Relaxed structures from a DFT study of the aqueous cleavage of the Ge-O bond of Ge(OH)3-OGe(OH)3 (a cluster model of GeO2) by two HF; 3 further explicit waters, its parts already together

They can include metastable forms and fragments. Learned potentials proposed many of the starting structures.

An intermediate (2 F, 2 Ge, 14 H and 10 O atoms, singlet), relaxed in B3LYP-D4 in a continuum of water:
28
pbc="F F F"
O 2.71 2.104 1.129
Ge 1.539 1.797 -0.159
O 2.259 1.867 -1.765
O 0.293 3.001 0.135
O 0.828 0.133 0.04
Ge 0.38 -1.298 -1.26
O 1.716 -0.685 -2.289
O -1.266 -0.582 -1.344
O 0.771 -2.489 0.024
F -2.699 1.431 1.82
F -0.055 -2.611 -2.478
O -0.768 -2.639 2.307
O -2.091 1.789 -0.506
O -0.346 0.02 2.249
H 3.553 1.644 0.985
H 2.168 0.971 -2.178
H -0.592 2.683 -0.168
H 1.725 -1.134 -3.15
H -1.834 -1.08 -1.955
H 0.734 -3.385 -0.353
H -2.502 1.596 0.844
H 0.316 0.059 0.967
H -0.203 -2.681 1.499
H -0.276 -3.121 2.989
H -1.809 0.906 -0.883
H -2.781 2.145 -1.088
H -0.571 -0.934 2.402
H -1.2 0.494 2.186

The reactants' complex (2 F, 2 Ge, 14 H and 10 O atoms, singlet), relaxed in B3LYP-D4 in a continuum of water:
28
pbc="F F F"
O -2.634 1.314 -1.112
Ge -1.176 0.346 -1.22
O -1.556 -0.994 -2.293
O 0.224 1.215 -1.923
O -0.676 -0.285 0.383
Ge 0.175 0.533 1.726
O 1.007 -0.719 2.655
O 1.193 1.846 1.116
O -0.992 1.38 2.756
F 2.797 -0.486 0.44
F 0.563 -2.865 -2.086
O -0.06 -2.934 0.205
O -2.647 2.903 1.052
O 2.232 -0.689 -1.882
H -2.63 1.926 -0.321
H -0.827 -1.646 -2.36
H 0.563 1.898 -1.316
H 1.754 -1.06 2.127
H 1.998 1.47 0.714
H -1.577 0.779 3.248
H 2.556 -0.605 -0.564
H 0.316 -2.946 -1.055
H 0.697 -3.117 0.786
H -0.308 -1.989 0.376
H -2.082 2.446 1.713
H -2.207 3.752 0.891
H 1.715 -1.512 -2.029
H 1.581 0.041 -2.026
